With r2SCAN with hybrid band edges, we obtain for an amorphous Ta$_{0.8}$Ga$_{0.2}$O$_{2.3}$/4H-SiC gate stack (remark: a learned potential made the glass) a hole barrier from 4H-SiC into Ta$_{0.8}$Ga$_{0.2}$O$_{2.3}$ of 2.208 eV.
With r2SCAN+rVV10, we obtain for dinickel germanide (100)/triclinic HZO (001) [baddeleyite (001)] a shortest nearest-neighbor distance across the interface of 1.87 angstrom and an interface dipole potential of 0.77 eV.